Simulation summary

formula & space group & case & functional & remark & result \\
\hline
aqueous-phase equilibrium with reactants [Ag(C3H4N2)(H2O)2]⁺ + C3H4N2 and products [Ag(C3H4N2)2]⁺ + 2 H2O & - & ligand, in any protonation state: imidazole & PBE0-D3(BJ)/SMD//B3LYP-D4 with 12 explicit outer waters & the same calculation in ωB97M-V/SMD missed its lab check; the method's mean absolute error on like measurements is 3.3 log units & log10 of the binding constant at 25 °C 6.8 \\
chlorinated monoclinic HfO2(-111), with 2.3 terminal Cl and 6.9 bridging Cl per nm² & - & recoil ejection of Cl from the surface, kick 50° from the outward normal at a random open azimuth to the Cl atom, which has 1 Cl-Hf bond to the surface and is outermost, 1.31 nm² cell at 0 K, one trajectory after a recoil of 9.236 eV & r2SCAN molecular dynamics & - & greatest force pulling the Cl back 1.74 eV/Å; rise of the Cl at the greatest force 0.46 Å; angle of its flight from the normal (as the Cl comes clear) 63 degrees; kinetic energy of its lateral motion (as the Cl comes clear) 3.81 eV; kinetic energy of the slab (as the Cl comes clear) 0.56 eV; largest displacement in the slab (as the Cl comes clear) 0.37 Å \\
SiH3N(CH3)2* → N(CH3)2* + SiH3* on Cp-precovered (1.9 nm⁻²) Co/Si-terminated CoSi(100) & - & supercell area of 1.56 nm² & harmonic transition-state theory on rev-vdW-DF2 & this method missed its lab check on clean surfaces' barriers; it may split as it lands; may be too fast, as any rise to the separated fragments isn't counted & log10 of the forward rate constant in s⁻¹ (200 °C) 1.7; log10 of the forward rate constant in s⁻¹ (300 °C) 3.7; log10 of the forward rate constant in s⁻¹ (400 °C) 5.1 \\
α-cristobalite SiO2(101) with 4.9 single silanols per nm² & - & band of the antisymmetric Hf-Cl stretch of Cl bonded to Hf (one mode per cell) at the reacting site after the step Zn-O-H* + HfCl4 → Zn-O-HfCl3* + HCl (earlier: ZnMe2 binds at O-H and loses Me as CH4, then H2O replaces the grafted group's Me with OH, releasing CH4), 1.6 nm² cell & PBEsol & such values missed their lab check in r2SCAN+rVV10; the product may have lower forms; less sure, as it couples to atoms that were held & harmonic wavenumber 387 cm-1 \\
pre-reactive complex for the protonolysis reaction IrF6 + CH3SH → Ir(CH3S)F5 + HF in the gas phase & - & multiplicity = 4 & ωB97M-V//ωB97X-D3(BJ) & not checked against measurements; strong spin-orbit coupling is left out & enthalpy at 298 K relative to the separated reactants -82.8 kJ/mol \\
cassiterite (SnO2) & - & nearest-neighbor Ga_{Sn}–Ga_{Sn} pair, charge -1, spin 1/2, about Cs symmetry, nucleus: Sn with 6 O at 2.05 to 2.10 Å, 3.64 Å from the atom with the most spin & r2SCAN on HSE06 geometries & the isotropic part lacks core polarization & isotropic ¹¹⁹Sn hyperfine coupling a 19.4 MHz; axial ¹¹⁹Sn hyperfine coupling b (A∥ = a + 2b) -0.46 MHz \\
2H-AlN & - & nearest-neighbor Y_{Al}–Y_{Al} pair, charge -1, spin 1/2, about Cs symmetry, nucleus: N with 4 Al at 1.87 to 1.94 Å, 3.64 Å from the atom with the most spin & HSE06 & the sign means little, as η is near 1 & quadrupole coupling eQVzz/h of ¹⁴N 0.16 MHz; field-gradient asymmetry η 0.90 \\
amorphous Ga-Zn mixed oxide with a molar Ga-to-Zn ratio of 5:1 & - & O atom (bonded to 2 Ga and 1 Zn; 3.36 Å from the defect) at interstitial H (charge -1; as a hydroxyl; nearest metals Ga at 2.4 Å, Ga at 2.6 Å, Ga at 2.7 Å, Zn at 3.0 Å and Ga at 3.2 Å) & HSE06 on r2SCAN geometries & such values missed their lab check; a learned potential made the glass; metals trap two of the electrons; the sign means little, as η is near 1 & quadrupole coupling C_Q of ¹⁷O -4.31 MHz \\
4H-SiC & P63mc & B on C's site next to interstitial H, on the quasi-cubic site of C, net spin 1 μB at charge -1 and 0 μB at charge -2 & DD-r2SCAN & one charge is never the lowest (negative U); the pair isn't bound at some charges; from an extrapolated curve; such values missed their lab check & relaxation energy (charge -2, from the geometry of charge -1) 1.80 eV \\
clean Ru(0001) & - & one impact of a neutral 50 eV Ar atom, perpendicular impact on a slab at 0 K, lateral offsets of 0.77 Å from an uppermost Ru and 1.30 Å from Ru lying 2.0 Å below the top, depth positive below the highest host atom & r2SCAN molecular dynamics & one trajectory, not a mean & distance from the projectile to its nearest atom (at 24.4 fs) 1.52 Å; distance from the projectile to its nearest atom (at 31.5 fs) 1.67 Å; distance from the projectile to its nearest atom (at 48.6 fs) 2.30 Å; distance from the projectile to its nearest atom (at 63.4 fs) 2.90 Å; distance from the projectile to its nearest atom (at 70.6 fs) 3.28 Å; distance from the projectile to its nearest atom (at 85 fs) 4.25 Å \\
amorphous In-Ga mixed oxide with a molar In-to-Ga ratio of 2:1 & - & O atom (bonded to 4 In at 2.13 to 2.23 Å), defect-free quenched configuration #7 & LAK on r2SCAN geometries & such values missed their lab check; a learned potential made the glass & quadrupole coupling C_Q of ¹⁷O -2.37 MHz \\
single Cu adatom on the Al_0.75Ge_0.25 top layer of Al(111) & - & - & r2SCAN+rVV10 & the adatom is metastable, as it's lower once it enters or rearranges the surface; the added element's arrangement is assumed & distance to the nearest Al atom (at its lowest site) 2.39 Å; height above the clean surface's outermost atom (at its lowest site) 1.67 Å; magnitude of its Hirshfeld spin moment (at its lowest site) 0.00 μB \\